Calculated properties

Ge(110), with one H on each top Ge atom, etch step (*Ge)(*GeH)2Ge• + COF2(g) → (*Ge)(*GeH)2GeF + COF(g) (the dangling bond taking F from COF2), 1.36 nm² cell
functional: transition-state theory on HSE06-D3(BJ)//r²SCAN+rVV10
remark: this method missed its lab check on barriers; semilocal DFT tends to lower or remove radicals' barriers
log10 of the rate of crossing the barrier in s⁻¹ (from the gas at 1 Torr, per free site, 25 °C): -19.5
log10 of the rate of crossing the barrier in s⁻¹ (from the gas at 1 Torr, per free site, 250 °C): -9.8
log10 of the rate of crossing the barrier in s⁻¹ (from the gas at 1 Torr, per free site, 600 °C): -4.4
log10 of the rate constant of crossing the barrier in s⁻¹ (from the adsorbed state, 25 °C): -11.5
log10 of the rate constant of crossing the barrier in s⁻¹ (from the adsorbed state, 250 °C): -1.1

hydroxylated (101) surface of α-cristobalite SiO2, 4.9 OH nm⁻², all single silanols, reaction O-Fe(iPr-amd)* + NH3 → O-Fe(NH2)* + HiPr-amd (co-reactant's ligand exchange; following O-H* + Fe(iPr-amd)2 → O-Fe(iPr-amd)* + HiPr-amd; the grafted Fe is bonded to one O and one OH of the surface; iPr-amd = N,N'-diisopropylacetamidinato), 1.63 nm² cell
functional: transition-state theory on r²SCAN+rVV10
remark: this method missed its lab check on barriers; the products lie above the transition state
log10 of the rate of crossing the barrier in s⁻¹ (from the gas at 1 Torr, per free site, 200 °C): 3.7
log10 of the rate of crossing the barrier in s⁻¹ (from the gas at 1 Torr, per free site, 300 °C): 3.4
log10 of the rate of crossing the barrier in s⁻¹ (from the gas at 1 Torr, per free site, 400 °C): 3.3
log10 of the rate constant of crossing the barrier in s⁻¹ (from the adsorbed state, 100 °C): 2.8
log10 of the rate constant of crossing the barrier in s⁻¹ (from the adsorbed state, 200 °C): 4.8
log10 of the rate constant of crossing the barrier in s⁻¹ (from the adsorbed state, 300 °C): 6.0

LaF3(0001), ligand transfer F* + B(CH3)3 → CH3* + BF(CH3)2, which hands CH3 to a top La atom (originally bonded to 9 F), 1.33 nm² cell
functional: transition-state theory on RPBE//r²SCAN+rVV10
remark: r2SCAN+rVV10 missed its lab check on barriers; a higher saddle may lie on the way; a lower path may exist; the barrier may be largely the molecule's release from another site; the saddle covers only a later part of the step
log10 of the rate of crossing the barrier in s⁻¹ (from the gas at 1 Torr, per free site, 150 °C): -26.9
log10 of the rate of crossing the barrier in s⁻¹ (from the gas at 1 Torr, per free site, 250 °C): -21.6
log10 of the rate of crossing the barrier in s⁻¹ (from the gas at 1 Torr, per free site, 350 °C): -18.1

H-covered 3C-SiC(001)-2×1, reaction SiH3(g) + H* → SiH4(g) (abstraction by a radical) at a surface Si atom, 1.52 nm² cell
functional: transition-state theory on r²SCAN+rVV10
remark: this method missed its lab check on barriers; a barrierless path may exist
log10 of the rate of crossing the barrier in s⁻¹ (from the gas at 1 Torr, per free site, 1100 °C): 4.5
log10 of the rate of crossing the barrier in s⁻¹ (from the gas at 1 Torr, per free site, 1350 °C): 4.6

Si3N4(0001) (beta phase) with surface concentrations of 6.0 × 10¹⁴ F/cm² and 6.0 × 10¹⁴ NH/cm², ligand transfer F* + SiCl2(CH3)2 → Cl* + SiFCl(CH3)2, which hands Cl to a top Si atom (originally bonded to 3 N and 1 F), 1.50 nm² cell
functional: transition-state theory on rev-vdW-DF2//r²SCAN+rVV10
remark: r2SCAN+rVV10 missed its lab check on barriers
log10 of the rate of crossing the barrier in s⁻¹ (from the gas at 1 Torr, per free site, 150 °C): -22.0
log10 of the rate of crossing the barrier in s⁻¹ (from the gas at 1 Torr, per free site, 250 °C): -17.8
log10 of the rate of crossing the barrier in s⁻¹ (from the gas at 1 Torr, per free site, 350 °C): -14.9
log10 of the rate constant of crossing the barrier in s⁻¹ (from the adsorbed state, 150 °C): -13.9
log10 of the rate constant of crossing the barrier in s⁻¹ (from the adsorbed state, 250 °C): -9.1
log10 of the rate constant of crossing the barrier in s⁻¹ (from the adsorbed state, 350 °C): -5.8

Si(111), with one OH on each top Si atom, reaction O-H* + InMe3 → O-InMe2* + CH4 (first ligand exchange), 1.15 nm² cell
functional: transition-state theory on RPBE//r²SCAN+rVV10
remark: r2SCAN+rVV10 missed its lab check on barriers
log10 of the rate of crossing the barrier in s⁻¹ (from the gas at 1 Torr, per free site, 100 °C): -10.8
log10 of the rate of crossing the barrier in s⁻¹ (from the gas at 1 Torr, per free site, 200 °C): -8.7
log10 of the rate of crossing the barrier in s⁻¹ (from the gas at 1 Torr, per free site, 300 °C): -7.4
log10 of the rate of crossing the barrier in s⁻¹ (from the gas at 1 Torr, per free site, 400 °C): -6.4

otherwise clean GaN(10-10) surface, reaction NH3(g) + CH3* → NH2* + CH4(g) (exchange with a surface group; the molecule's H atom bonds to the surface group's C atom, and the rest of the molecule stays on the surface) at a surface In atom next to N, a neighbouring N bears H, 1.32 nm² cell
functional: transition-state theory on RPBE//r²SCAN+rVV10
remark: not checked against measurements
log10 of the rate of crossing the barrier in s⁻¹ (from the gas at 1 Torr, per free site, 700 °C): -1.9
log10 of the rate of crossing the barrier in s⁻¹ (from the gas at 1 Torr, per free site, 900 °C): -1.3
log10 of the rate of crossing the barrier in s⁻¹ (from the gas at 1 Torr, per free site, 1100 °C): -0.8
log10 of the rate constant of crossing the barrier in s⁻¹ (from the adsorbed state, 700 °C): 5.5
log10 of the rate constant of crossing the barrier in s⁻¹ (from the adsorbed state, 900 °C): 6.8
log10 of the rate constant of crossing the barrier in s⁻¹ (from the adsorbed state, 1100 °C): 7.7

clean InAs(111)B-2×2, reaction GaCl3(g) → GaCl2* + Cl* (dissociative adsorption) at two atoms of one trimer (bare As and bare As), 1.92 nm² cell
functional: transition-state theory on rev-vdW-DF2//r²SCAN+rVV10
remark: r2SCAN+rVV10 missed its lab check on barriers
log10 of the rate of crossing the barrier in s⁻¹ (from the gas at 1 Torr, per free site, 400 °C): -0.9
log10 of the rate of crossing the barrier in s⁻¹ (from the gas at 1 Torr, per free site, 550 °C): -0.4
log10 of the rate of crossing the barrier in s⁻¹ (from the gas at 1 Torr, per free site, 700 °C): 0.1
log10 of the rate constant of crossing the barrier in s⁻¹ (from the adsorbed state, 400 °C): 4.1
log10 of the rate constant of crossing the barrier in s⁻¹ (from the adsorbed state, 550 °C): 5.8
log10 of the rate constant of crossing the barrier in s⁻¹ (from the adsorbed state, 700 °C): 6.9

Si0.5Ge0.5(100)-(2×1), with one H on each dimer atom, etch step (*Ge)2(*SiH)Ge• + CH2F2(g) → (*Ge)2(*SiH)GeF + CH2F(g) (the dangling bond taking F from CH2F2), 1.22 nm² cell
functional: transition-state theory on rev-vdW-DF2//r²SCAN+rVV10
remark: r2SCAN+rVV10 missed its lab check on barriers; one random arrangement of the alloy; semilocal DFT tends to lower or remove radicals' barriers
log10 of the rate of crossing the barrier in s⁻¹ (from the gas at 1 Torr, per free site, 25 °C): -11.1
log10 of the rate of crossing the barrier in s⁻¹ (from the gas at 1 Torr, per free site, 250 °C): -4.9
log10 of the rate of crossing the barrier in s⁻¹ (from the gas at 1 Torr, per free site, 600 °C): -1.3
log10 of the rate constant of crossing the barrier in s⁻¹ (from the adsorbed state, 25 °C): -3.7
log10 of the rate constant of crossing the barrier in s⁻¹ (from the adsorbed state, 250 °C): 3.4

otherwise H-terminated Ge(001)-(2×1), reaction Si2H6(g) → SiH3* + SiH3* (dissociative adsorption; SiH3 goes to the Ge atom and SiH3 to the Ga atom) at the two atoms of one dimer (bare Ge and bare Ga), 2.56 nm² cell
functional: transition-state theory on r²SCAN+rVV10
remark: this method missed its lab check on barriers
log10 of the rate of crossing the barrier in s⁻¹ (from the gas at 1 Torr, per free site, 300 °C): 0.4
log10 of the rate of crossing the barrier in s⁻¹ (from the gas at 1 Torr, per free site, 400 °C): 0.7
log10 of the rate of crossing the barrier in s⁻¹ (from the gas at 1 Torr, per free site, 500 °C): 0.9
log10 of the rate constant of crossing the barrier in s⁻¹ (from the adsorbed state, 300 °C): 7.4
log10 of the rate constant of crossing the barrier in s⁻¹ (from the adsorbed state, 400 °C): 8.2
log10 of the rate constant of crossing the barrier in s⁻¹ (from the adsorbed state, 500 °C): 8.7

H-capped InP(001)-2×2, reaction SiH4(g) + H* → SiH3* + H2(g) (exchange with a surface group; the molecule's H atom bonds to the surface group's H atom, and the rest of the molecule stays on the surface) at a surface P atom, one H on each dimer, 1.39 nm² cell
functional: transition-state theory on ωB97M-V//r²SCAN+rVV10
remark: not checked against measurements
log10 of the rate of crossing the barrier in s⁻¹ (from the gas at 1 Torr, per free site, 400 °C): -6.9
log10 of the rate of crossing the barrier in s⁻¹ (from the gas at 1 Torr, per free site, 550 °C): -4.9
log10 of the rate of crossing the barrier in s⁻¹ (from the gas at 1 Torr, per free site, 700 °C): -3.4
log10 of the rate constant of crossing the barrier in s⁻¹ (from the adsorbed state, 400 °C): -0.6
log10 of the rate constant of crossing the barrier in s⁻¹ (from the adsorbed state, 550 °C): 1.8
log10 of the rate constant of crossing the barrier in s⁻¹ (from the adsorbed state, 700 °C): 3.5

chlorinated m-HfO2(-111) with 9.2 Cl/nm², ligand transfer Cl* + Zn(CH3)2 → CH3* + ZnCl(CH3), which hands CH3 to a top Hf atom (originally bonded to 4 O and 3 Cl), 1.31 nm² cell
functional: transition-state theory on HSE06-D3(BJ)//r²SCAN+rVV10
remark: r2SCAN+rVV10 missed its lab check on barriers; includes the strain of a crowded layer; the products lie above the transition state
log10 of the rate of crossing the barrier in s⁻¹ (from the gas at 1 Torr, per free site, 150 °C): -5.4
log10 of the rate of crossing the barrier in s⁻¹ (from the gas at 1 Torr, per free site, 250 °C): -4.2
log10 of the rate of crossing the barrier in s⁻¹ (from the gas at 1 Torr, per free site, 350 °C): -3.4
log10 of the rate constant of crossing the barrier in s⁻¹ (from the adsorbed state, 150 °C): 0.5
log10 of the rate constant of crossing the barrier in s⁻¹ (from the adsorbed state, 250 °C): 2.6
log10 of the rate constant of crossing the barrier in s⁻¹ (from the adsorbed state, 350 °C): 4.0

ZnF2(110) with one added ZnF2 unit, ligand transfer F* + SiCl4 → Cl* + SiFCl3, which hands Cl to the added Zn atom (originally bonded to 5 F), 1.65 nm² cell
functional: transition-state theory on RPBE//r²SCAN+rVV10
remark: r2SCAN+rVV10 missed its lab check on barriers; a barrierless path may exist
log10 of the rate of crossing the barrier in s⁻¹ (from the gas at 1 Torr, per free site, 350 °C): -2.9

β-ZrF4(-111) surface, ligand transfer F* + Al(CH3)3 → CH3* + AlF(CH3)2, which hands CH3 to a top Zr atom (originally bonded to 6 F), 1.80 nm² cell
functional: transition-state theory on rev-vdW-DF2//r²SCAN+rVV10
remark: r2SCAN+rVV10 missed its lab check on barriers; a higher saddle may lie on the way; a lower path may exist; the products lie above the transition state
log10 of the rate of crossing the barrier in s⁻¹ (from the gas at 1 Torr, per free site, 150 °C): 2.5
log10 of the rate of crossing the barrier in s⁻¹ (from the gas at 1 Torr, per free site, 250 °C): 2.0
log10 of the rate of crossing the barrier in s⁻¹ (from the gas at 1 Torr, per free site, 350 °C): 1.7
log10 of the rate constant of crossing the barrier in s⁻¹ (from the adsorbed state, 150 °C): 8.6
log10 of the rate constant of crossing the barrier in s⁻¹ (from the adsorbed state, 250 °C): 9.4
log10 of the rate constant of crossing the barrier in s⁻¹ (from the adsorbed state, 350 °C): 9.9

Cl-covered Ge(001)-2×1, reaction GeH4(g) + Cl* → GeH3* + HCl(g) (exchange with a surface group; the two bonds swap partners) at a surface Sn atom next to Ge, 2.56 nm² cell
functional: transition-state theory on RPBE//r²SCAN+rVV10
remark: not checked against measurements
log10 of the rate of crossing the barrier in s⁻¹ (from the gas at 1 Torr, per free site, 300 °C): -15.3
log10 of the rate of crossing the barrier in s⁻¹ (from the gas at 1 Torr, per free site, 400 °C): -12.5
log10 of the rate of crossing the barrier in s⁻¹ (from the gas at 1 Torr, per free site, 500 °C): -10.4

clean Ge0.875Sn0.125(001)-2×1, strained to the lattice of Ge (−1.9%), reaction SiH3CH3(g) → SiH2CH3* + H* (dissociative adsorption) at the two atoms of one dimer (bare Ge and bare Ge), 2.56 nm² cell
functional: transition-state theory on r²SCAN+rVV10
remark: this method missed its lab check on barriers; a lower path may exist; one random arrangement of the alloy
log10 of the rate of crossing the barrier in s⁻¹ (from the gas at 1 Torr, per free site, 300 °C): -0.1
log10 of the rate of crossing the barrier in s⁻¹ (from the gas at 1 Torr, per free site, 400 °C): 0.2
log10 of the rate of crossing the barrier in s⁻¹ (from the gas at 1 Torr, per free site, 500 °C): 0.5
log10 of the rate constant of crossing the barrier in s⁻¹ (from the adsorbed state, 300 °C): 6.2
log10 of the rate constant of crossing the barrier in s⁻¹ (from the adsorbed state, 400 °C): 7.1
log10 of the rate constant of crossing the barrier in s⁻¹ (from the adsorbed state, 500 °C): 7.8

bare GaAs(110) surface, reaction GeH4(g) → GeH3* + H* (dissociative adsorption; GeH3 goes to the Ga atom and H to the As atom) at two bonded surface atoms (bare Ga and bare As), 1.35 nm² cell
functional: transition-state theory on rev-vdW-DF2//r²SCAN+rVV10
remark: r2SCAN+rVV10 missed its lab check on barriers
log10 of the rate of crossing the barrier in s⁻¹ (from the gas at 1 Torr, per free site, 400 °C): -2.8
log10 of the rate of crossing the barrier in s⁻¹ (from the gas at 1 Torr, per free site, 550 °C): -1.6
log10 of the rate of crossing the barrier in s⁻¹ (from the gas at 1 Torr, per free site, 700 °C): -0.7
log10 of the rate constant of crossing the barrier in s⁻¹ (from the adsorbed state, 400 °C): 4.7
log10 of the rate constant of crossing the barrier in s⁻¹ (from the adsorbed state, 550 °C): 6.1
log10 of the rate constant of crossing the barrier in s⁻¹ (from the adsorbed state, 700 °C): 7.1

diamond(100)(2×1) with each dimer atom capped by one H, etch step H(g) → H (on its neighbour C), with the surface's C-C parted (the first reaction of H• near the C-C back bond of (*C)2(*CH)CH), 1.01 nm² cell
functional: transition-state theory on RPBE//r²SCAN+rVV10
remark: r2SCAN+rVV10 missed its lab check on barriers; another bond may react more easily; semilocal DFT tends to lower or remove radicals' barriers
log10 of the rate of crossing the barrier in s⁻¹ (from the gas at 1 Torr, per free site, 25 °C): -23.9
log10 of the rate of crossing the barrier in s⁻¹ (from the gas at 1 Torr, per free site, 250 °C): -11.7
log10 of the rate of crossing the barrier in s⁻¹ (from the gas at 1 Torr, per free site, 600 °C): -5.2

hydroxylated wurtzite ZnO(0001) with 5.6 bridging OH/nm², reaction O-H* + InCp → O-In* + CpH (first ligand exchange), 1.08 nm² cell
functional: transition-state theory on r²SCAN+rVV10
remark: this method missed its lab check on barriers; the polar slab has an unscreened field; the products lie above the transition state
log10 of the rate of crossing the barrier in s⁻¹ (from the gas at 1 Torr, per free site, 400 °C): 3.1
log10 of the rate constant of crossing the barrier in s⁻¹ (from the adsorbed state, 100 °C): -2.7
log10 of the rate constant of crossing the barrier in s⁻¹ (from the adsorbed state, 200 °C): 0.6
log10 of the rate constant of crossing the barrier in s⁻¹ (from the adsorbed state, 300 °C): 2.7
log10 of the rate constant of crossing the barrier in s⁻¹ (from the adsorbed state, 400 °C): 4.1

GaN(0001):H, reaction GeH4(g) + H* → GeH3* + H2(g) (exchange with a surface group; the molecule's H atom bonds to the surface group's H atom, and the rest of the molecule stays on the surface) at a surface Ga atom, H on three top atoms in four, 1.05 nm² cell
functional: transition-state theory on ωB97M-V//r²SCAN+rVV10
remark: not checked against measurements
log10 of the rate of crossing the barrier in s⁻¹ (from the gas at 1 Torr, per free site, 700 °C): -0.4
log10 of the rate of crossing the barrier in s⁻¹ (from the gas at 1 Torr, per free site, 900 °C): 0.3
log10 of the rate of crossing the barrier in s⁻¹ (from the gas at 1 Torr, per free site, 1100 °C): 0.8
log10 of the rate constant of crossing the barrier in s⁻¹ (from the adsorbed state, 700 °C): 5.2

α-AlF3(01-12) at its sixfold site, ligand transfer F* + NbCl5 → Cl* + NbFCl4, which hands Cl to a top Al atom (originally bonded to 6 F), 1.92 nm² cell
functional: transition-state theory on rev-vdW-DF2//r²SCAN+rVV10
remark: r2SCAN+rVV10 missed its lab check on barriers; a higher saddle may lie on the way; a lower path may exist; the products lie above the transition state
log10 of the rate of crossing the barrier in s⁻¹ (from the gas at 1 Torr, per free site, 350 °C): 1.4
log10 of the rate constant of crossing the barrier in s⁻¹ (from the adsorbed state, 150 °C): -1.2
log10 of the rate constant of crossing the barrier in s⁻¹ (from the adsorbed state, 250 °C): 1.5
log10 of the rate constant of crossing the barrier in s⁻¹ (from the adsorbed state, 350 °C): 3.3

bare (001) surface of monoclinic WO3, reaction MeOH → OMe* + H* (dissociative adsorption), 1.08 nm² cell
functional: transition-state theory on RPBE//r²SCAN+rVV10
remark: r2SCAN+rVV10 missed its lab check on barriers; the saddle may be that of another motion
log10 of the rate of crossing the barrier in s⁻¹ (from the gas at 1 Torr, per free site, 200 °C): -11.4
log10 of the rate of crossing the barrier in s⁻¹ (from the gas at 1 Torr, per free site, 300 °C): -9.2
log10 of the rate of crossing the barrier in s⁻¹ (from the gas at 1 Torr, per free site, 400 °C): -7.7
log10 of the rate constant of crossing the barrier in s⁻¹ (from the adsorbed state, 100 °C): -5.9
log10 of the rate constant of crossing the barrier in s⁻¹ (from the adsorbed state, 200 °C): -1.9
log10 of the rate constant of crossing the barrier in s⁻¹ (from the adsorbed state, 300 °C): 0.7

amorphous Si2N2O with NH2, OH and NH surface densities of 1.7, 3.4 and 3.4 nm⁻², respectively, etch step (*NH)(*O)Si(OH)2 + H2O(g) → (*O)Si(OH)3 + *NH2 (H2O breaking the Si-N back bond; once the site has reacted with 1 H2O), at the Si that starts bonded to O at 1.62, O at 1.63, O at 1.66 and N at 1.71 Å, whose 1.71 Å bond breaks, 1.18 nm² cell
functional: transition-state theory on RPBE//r²SCAN+rVV10
remark: r2SCAN+rVV10 missed its lab check on barriers; its edge-sharing tetrahedra may be unusually reactive; one patch of a glass that a learned potential made; one site of one small amorphous model; the surface is metastable, as it has a lower form
log10 of the rate of crossing the barrier in s⁻¹ (from the gas at 1 Torr, per free site, 250 °C): -14.9
log10 of the rate of crossing the barrier in s⁻¹ (from the gas at 1 Torr, per free site, 600 °C): -8.1
log10 of the rate constant of crossing the barrier in s⁻¹ (from the adsorbed state, 25 °C): -23.4
log10 of the rate constant of crossing the barrier in s⁻¹ (from the adsorbed state, 250 °C): -8.1
log10 of the rate constant of crossing the barrier in s⁻¹ (from the adsorbed state, 600 °C): 0.0

AlOF (amorphous), ligand transfer F* + Zn(CH3)2 → CH3* + ZnF(CH3), which hands CH3 to a top Al atom (originally bonded to 4 F and 2 O), 1.39 nm² cell
functional: transition-state theory on r²SCAN+rVV10
remark: this method missed its lab check on barriers; a higher saddle may lie on the way; a lower path may exist; one site of one small amorphous model; the barrier may be largely the molecule's release from another site; the products lie above the transition state; the starting site has a lower form
log10 of the rate of crossing the barrier in s⁻¹ (from the gas at 1 Torr, per free site, 150 °C): -5.1
log10 of the rate of crossing the barrier in s⁻¹ (from the gas at 1 Torr, per free site, 250 °C): -4.0
log10 of the rate of crossing the barrier in s⁻¹ (from the gas at 1 Torr, per free site, 350 °C): -3.2
log10 of the rate constant of crossing the barrier in s⁻¹ (from the adsorbed state, 150 °C): -1.6
log10 of the rate constant of crossing the barrier in s⁻¹ (from the adsorbed state, 250 °C): 1.0
log10 of the rate constant of crossing the barrier in s⁻¹ (from the adsorbed state, 350 °C): 2.8

clean Al(111), reaction N2H4 → NHNH2* + H* (dissociative adsorption), 1.10 nm² cell
functional: transition-state theory on rev-vdW-DF2//r²SCAN+rVV10
remark: r2SCAN+rVV10 missed its lab check on barriers
log10 of the rate of crossing the barrier in s⁻¹ (from the gas at 1 Torr, per free site, 100 °C): 2.6
log10 of the rate of crossing the barrier in s⁻¹ (from the gas at 1 Torr, per free site, 200 °C): 2.3
log10 of the rate of crossing the barrier in s⁻¹ (from the gas at 1 Torr, per free site, 300 °C): 2.1
log10 of the rate of crossing the barrier in s⁻¹ (from the gas at 1 Torr, per free site, 400 °C): 2.1
log10 of the rate constant of crossing the barrier in s⁻¹ (from the adsorbed state, 100 °C): 2.8
log10 of the rate constant of crossing the barrier in s⁻¹ (from the adsorbed state, 200 °C): 4.7